RPBE on rescaled rev-vdW-DF2 geometries gives a substitutional S atom in the top layer of W(100) (off-site relaxation of S) (remark: the same calculation in rev-vdW-DF2 missed its lab check on pure metals; metastable, as the impurity lies over 1 eV lower away from the site) an E_sub (S from H2S(g) − H2(g), W to W(s)) of -1.51 eV and a ΔE_seg (this site minus the equivalent site at 4.6 Å depth) of -4.80 eV.
optB88-vdW//rev-vdW-DF2 gives the reaction cyclo[CH(Si)CHCHCHCH]* → (Cp)* + Si* on Si-terminated NiSi2(111) (remark: the same calculation in rev-vdW-DF2 missed its lab check) an activation energy from the adsorbed reactant of 0.81 eV.
r²SCAN ΔSCF gives a P–O defect pair (P_Si–O_i) in α-quartz SiO2 (charge -1, atom: P with 5 O at 1.58 to 1.69 Å and 1 Si at 2.61 Å, part of the defect) (remark: such values missed their lab check, which had only other elements) a P 2p BE shift referenced to the phosphorus-on-silicon defect with charge +1 of -3.41 eV, an initial-state P 2p binding-energy shift with respect to the P_Si defect with charge +1 of -3.07 eV and a final-state screening term in ΔEB(P 2p) relative to P_Si(q = +1) of -0.34 eV.
HSE06 gives a vacancy–vacancy defect pair (V_Al–V_N) in wurtzite AlN (charge +3, spin 3/2, about Cs symmetry, nucleus: Al with 4 N at 1.87 to 1.89 Å, 1.89 Å from the atom with the most spin, mean of 2 alike, the lower in isotropic coupling's size of 2 such) (remark: a state with opposed spins is lower; the ground state is unsure; the isotropic part lacks core polarization) an a_iso(²⁷Al) of -9.28 MHz and a b(²⁷Al) = (A∥ − A_iso)/2 of 0.34 MHz.